Task: estimate the PET-OMAD-S (machine-learned potential) result for In2AlP2As (#156) (biaxially strained by -1.6% in the (0001) plane).
Answer: energy relative to the unstrained structure 5.415 meV atom⁻¹ and mean in-plane stress (negative in compression) -2.247 GPa

Task: estimate the MACE-MPA-0 (machine-learned potential) result for Ca7Bi3O2 (#139).
Answer: E_form -1.6 eV atom⁻¹